DFT results

Compound & Case & Functional & Remark & Minimum Ir–Ir bond length [Å] & Longest Ir–Ir bond length [Å] & Surface–adsorbate Ir–Ti bond length [Å] \\
\hline
clean Ir(111) surface & surface Ir atom (bonded to 9 Ir, and to Ti of the adsorbate; level with the adsorbate-free surface's top heavy atom) beside intact adsorbed TiI4, coverage 0.98 per nm² & r²SCAN+rVV10 & partly dissociated, with a bond stretched by over 18%; at best metastable, as a reacted form is lower & 2.66 & 2.76 & 2.30 \\